Computed values

gas-phase MoOF<sub>4</sub>···Si(OCH<sub>3</sub>)(OSiH<sub>3</sub>)<sub>3</sub> reactant complex leading to MoO(OSi(OSiH<sub>3</sub>)<sub>3</sub>)F<sub>3</sub> + CH<sub>3</sub>F, singlet; second reactant: a molecular model of a methoxy group; surface modeled: silica
functional: ωB97X-D3(BJ)
S − S(separated reactants) at 298 K and 1 bar: -200.9 J/(mol K)
Hirshfeld partial charge summed over the first reactant's atoms: -0.04 e

H interstitial in amorphous In-Ga-Zn-O (In:Ga:Zn = 2:3:1), 174-atom sample no. 7
functional: HISS + transition-state theory with r²SCAN prefactors
remark: a learned potential made the glass; the activation energy is too high, to judge by measurements
diffusion activation energy of the defect (charge state +1, 100–400 °C): 1.43 eV
log10 of the diffusion pre-exponential factor D<sub>0</sub> in cm²/s, charge state +1, 100 to 400 °C: -1.7

clean bixbyite In<sub>2</sub>O<sub>3</sub>(111), ligand transfer O* + NbCl5 → O-NbCl4* + Cl*, which hands Cl to a top In atom (originally bonded to 5 O), 1.78 nm² cell
functional: RPBE//r²SCAN+rVV10
remark: not checked against measurements; a higher saddle may lie on the way; other bonds change too
reverse barrier: 1.68 eV

alpha-quartz silicon(IV) oxide [P3<sub>2</sub>21], oxygen–oxygen complex (O<sub>i</sub>–O<sub>i</sub>), charge 0, spin 1, about C1 symmetry
functional: r²SCAN on HSE06 geometries
remark: such values missed their lab check; not corrected for spin contamination; values under 150 MHz may be the supercell's
D<sub>SS</sub>: 57609 MHz
spin-spin ZFS parameter abs(E<sub>SS</sub>): 51 MHz

cubic aluminium arsenide, lanthanum replacing aluminum (LaAl)
functional: DD-RSH-CAM
remark: less sure for a partly filled d or f shell
transition level ε(0/+) measured from the VBM: 0.50 eV
transition level ε(0/+) measured down from the CBM: 1.74 eV

w-GaN:In with In at 16.7% of cation sites, (0001) film at -1% biaxial strain, one quasi-random Ga40In8N48 cell
functional: GGA-PBEsol
remark: not checked against measurements
c-axis longitudinal acoustic velocity with piezoelectric stiffening: 7.58 km/s

pristine TiN(100), reaction AlHMe2 → AlMe2* + H* (AlHMe2 = hydridodimethylaluminium), 1.16 nm² cell
functional: rev-vdW-DF2//r²SCAN+rVV10
remark: r2SCAN+rVV10 missed its lab check on barriers
activation barrier relative to the adsorbed state: 1.78 eV
ΔE‡ relative to the separated reactants: -0.45 eV

diffusion of the Al vacancy along the Σ11 (113)[1-10] symmetric tilt grain boundary in L12 Al3Sc
functional: r²SCAN
remark: not checked against measurements
migration energy along [1-10]: 0.74 eV
migration energy along [33-2]: 1.18 eV
excess migration barrier over bulk for the easiest direction: -0.31 eV
migration barrier in the easiest direction minus the bulk's, plus the segregation energy: -0.32 eV

amorphous InGaZnO4, O vacancy (charge +1; the missing O was bonded to 1 In and 3 Zn; nearest metals Zn at 1.9 Å, Zn at 2.1 Å, In at 2.1 Å, Zn at 2.5 Å and Ga at 3.3 Å)
functional: r²SCAN
remark: not checked against measurements; a learned potential made the glass; it may ionize in a larger cell; this form is never the stable one in HSE06
standard deviation of the full EPR spectrum due to In, Ga and H hyperfine splittings: 234.4 mT
square root of the second central moment of the full EPR spectrum due to In, Ga and H hyperfine interactions without the nucleus contributing most: 27.1 mT
PR_spin (fraction of cell, ≈170 atoms): 0.079

ScAl(110) (CsCl structure type) covered by a thin melt-quenched Al<sub>2</sub>O<sub>3</sub> overlayer, layer of 51 atoms per nm², mean of 2 samples, 128 Å² surface cell
functional: r²SCAN
remark: a learned potential made the layer; the bare face reconstructs in this cell
average length of the Al–Al bonds joining the added atoms to the substrate: 2.75 Å
mean Al-O bond length between added atoms and substrate: 1.91 Å
mean Sc-Al bond length between added atoms and substrate: 2.99 Å
mean Sc-O bond length between added atoms and substrate: 2.18 Å

SiF<sub>2</sub> adsorption on OH- and H-covered Si(100)-2×1, one OH and one H per dimer, all OH on the same side of the row, coverage 0.85 per nm², intact
functional: rev-vdW-DF2//r²SCAN+rVV10
remark: not checked against measurements; at best metastable, as a reacted form is lower in r2SCAN+rVV10
adsorbate binding energy E<sub>b</sub> (more negative = stronger binding): -0.89 eV

H at an interstitial site in amorphous In-Ga oxide (In:Ga = 1:2 at. ratio), 180-atom sample no. 6
functional: r²SCAN
remark: a learned potential made the glass; the activation energy is too high, to judge by measurements
long-range diffusion barrier relative to the most stable site, q = +1: 1.27 eV

SiBr<sub>2</sub>I adsorbed on the (110) facet of Mo<sub>3</sub>Si with Si as the terminating layer
functional: optB88-vdW//rev-vdW-DF2
remark: the same calculation in rev-vdW-DF2 missed its lab check
formation energy with HBr(g), SiH<sub>4</sub>(g), HI(g) and H<sub>2</sub>(g) as reference species: -4.25 eV

pair of neutral Cl and Ti atoms in vacuum, lowest electronic state found, classical scattering by the repulsive part of the potential, Cl striking Ti at rest, by laboratory energy
functional: scalar-relativistic r²SCAN
remark: not checked against measurements
elastic stopping cross section at 174 eV: 279 eV Å²
elastic stopping cross section at 522 eV: 493 eV Å²
elastic stopping cross section at 1741 eV: 779 eV Å²
elastic stopping cross section at 5222 eV: 1040 eV Å²

aqueous-phase scission of the yttrium–oxygen bond in YF<sub>2</sub>(H<sub>2</sub>O)-OY(OH)<sub>2</sub>(H<sub>2</sub>O) (a molecular model for Y<sub>2</sub>O<sub>3</sub>) by H<sub>2</sub>O<sub>2</sub> (whose oxygen–oxygen bond stays intact), 3 further explicit waters, etchant at 1 mol/L, a path on which the metal first binds the new group
functional: ωB97M-V/SMD//B3LYP-D4
remark: this method missed its lab check; the metal has fewer neighbors than in many solids, so may react far more easily than its film; the metal may hold too few waters; ωB97M-V's barriers on metals are below measured ones; forms with a further bridge, which can be much lower, were left out
ΔE‡_elec(gas) contribution to ΔG‡ (25 °C): 42.9 kJ/mol
continuum solvation contribution to ΔG‡ at 25 °C: 2.3 kJ/mol
ZPE part of the Gibbs barrier (25 °C): -4.9 kJ/mol
thermal enthalpy part of the Gibbs energy barrier at 25 °C: -4.1 kJ/mol
entropic contribution (−TΔS‡) to the Gibbs free energy of activation at 25 °C: 7.0 kJ/mol

CuAl2-type AgIn<sub>2</sub>, r2SCAN structure
functional: r²SCAN + spin-orbit coupling
Fermi velocity averaged over the Fermi surface: 12.9 ×10⁵ m/s

AlBr⁻ + Cl dissociation channel of electron attachment to an isolated AlClBr molecule
functional: ωB97M-V//ωB97X-D3(BJ)
remark: not checked against measurements
thermodynamic threshold energy at 0 K: 2.74 eV

Cl-covered Si<sub>0.5</sub>Ge<sub>0.5</sub>(100)(2×1) (two Cl per dimer, one on each atom), recoil ejection of SiCl from the surface, kick along the outward normal to the group SiCl as a whole, which has 1 Si-Si and 2 Si-Ge bonds to the surface and whose Si lies 2.05 Å below the highest atom, 1.22 nm² cell at 0 K, one trajectory after a recoil of 7.958 eV
functional: r²SCAN molecular dynamics
maximum substrate atom displacement at the moment of SiCl escape: 1.03 Å

P at the Σ5 (210)[001] symmetric tilt grain boundary in bcc Mo, substituting for Mo, 1.13 solute atoms per nm²
functional: LAK + Landauer transport
remark: the same calculation in r2SCAN missed its lab check on pure metals' clean boundaries; may not be converged
RA_doped − RA_clean: 0.030 fΩ m²
AR: 1.02 fΩ m²
average electron reflection coefficient: 54.4 %
areal Landauer conductance: 0.5324 ×10¹⁵ S/m²

pair of neutral Co and Bi atoms in vacuum, lowest electronic state found, classical scattering by the repulsive part of the potential, by centre-of-mass energy
functional: scalar-relativistic MP2
remark: not checked against measurements; less sure, as one determinant describes the pair poorly; far from CCSD(T), as second order isn't enough
transport cross section at 100 eV: 4.70 Å²
transport cross section at 300 eV: 3.05 Å²

Mo at the (11-22)[1-100] symmetric tilt grain boundary in hcp Ru, 1.06 solute atoms per nm²
functional: RPBE
remark: the same calculation in r2SCAN missed its lab check
minimum segregation energy over all sites, relative to the most stable bulk Ru site (negative if bound): -0.14 eV

cyclo[C(CH<sub>2</sub>CH<sub>3</sub>)(SiI<sub>3</sub>)CHCHCHCH] ring adsorbed on Si-terminated IrSi(011) (b < a < c setting)
functional: detailed balance with unit sticking on rev-vdW-DF2
remark: this method missed its lab check on binding energies
log₁₀ of the desorption rate coefficient in s⁻¹ at 200 °C: 0.8
log₁₀ of the desorption rate coefficient in s⁻¹ at 300 °C: 4.2
log₁₀ of the desorption rate coefficient in s⁻¹ at 400 °C: 6.6

pristine W(110), reaction HfCl4 → HfCl3* + Cl* at a full inhibitor layer of benzenethiol (bound by PhSH → C6H5* + S* + ½ H2; 2.0 per nm²), 1.48 nm² cell, gas at 10 Pa
functional: transition-state theory on rev-vdW-DF2//r²SCAN+rVV10
remark: not checked against measurements; the product can fall back, so it assumes a further step that takes 1 s; with estimated vibrations
log10(r<sub>net</sub> / s⁻¹) per site at 150 °C, competing reactions neglected: -2.8
log10(r<sub>net</sub> / s⁻¹) per site at 250 °C, competing reactions neglected: -4.9
log10(r<sub>net</sub> / s⁻¹) per site at 350 °C, competing reactions neglected: -6.4

amorphous HfO2 with 6.7 OH per nm², tetrakis(dimethylamido)hafnium adsorbed on a full inhibitor layer of methoxytrimethylsilane (bound by SiMe3(OMe) + H* → SiC3H9* + CH4O; 2.5 per nm²), 1.19 nm² cell, gas at 10 Pa
functional: transition-state theory on r²SCAN+rVV10
remark: not checked against measurements; one patch of a glass that a learned potential made; with estimated vibrations
log10 of the equilibrium fractional coverage by the intact molecule at 250 °C, ignoring reactions: -7.5